Within PBEsol on HSE06 geometries, a Ga dangling bond (backed by three N) with Ge in place of the Ga (charge 0; 0.6 Å into the GaN from the interface at the Ga face (0001) of GaN; nearest its centre are Ge at 0.0 Å, N at 2.0 Å and N at 2.0 Å) in a stack of (0001) GaN capped with Al2SiO5 (remark: atoms' shifts narrowly missed their lab check; one small model of the interface) is found to have a defect-induced initial-state N 1s binding-energy shift averaged over 2 atoms 2.0 Å from the defect center of 0.12 eV, a defect-induced N 1s BE shift in the initial-state approximation (one atom, 2.1 Å from the defect center) of -0.05 eV, a defect-induced O 1s BE shift in the initial-state approximation (one atom, 3.0 Å from the defect center) of 0.07 eV, a defect-induced initial-state Ga 2p binding-energy shift averaged over 5 atoms 3.2 Å from the defect center of 0.05 eV, a defect-induced Ga 2p BE shift in the initial-state approximation (one atom, 3.3 Å from the defect center) of 0.02 eV and an initial-state Ga 2p core-electron binding energy shift (ΔCEBE) induced by the defect on one atom lying 3.4 Å from its centre, the lower in value of 2 classes at that radius of -0.06 eV.